DFT results

With rev-vdW-DF2, we obtain for the formation of Hf(CH3)* and CH4* from Hf(CH3)2* and H* on the silicon-terminated HfSi(210) surface (indexed with b < c < a) (remark: the saddle is only one stage's, and another may be higher; DFT didn't follow the whole path) a Hf–C distance in the transition state, breaking bond of 2.41 Å, a carbon-hydrogen distance in the activated complex (bond being formed) of 1.43 Å, a magnitude of the imaginary vibrational wavenumber at the saddle point, slab kept rigid of 1053 1/cm, a total net Bader charge of the adsorbed species in the TS geometry of 0.12 e and a zero-point vibrational energy correction to the forward reaction barrier of 0.01 eV.
Calculations on the reaction Hf(CH3)(NH2)Cp2* + H* → Hf(NH2)Cp2* + CH4* on Hf/N-terminated HfN(100) with rev-vdW-DF2 yield a Hf–C distance in the transition state, breaking bond of 2.81 Å, a carbon-hydrogen distance in the activated complex (bond being formed) of 1.37 Å, a magnitude of the imaginary vibrational wavenumber at the saddle point, slab kept rigid of 985 1/cm, a total net Bader charge of the adsorbed species in the TS geometry of -0.60 e and a zero-point vibrational energy correction to the forward reaction barrier of 0.08 eV.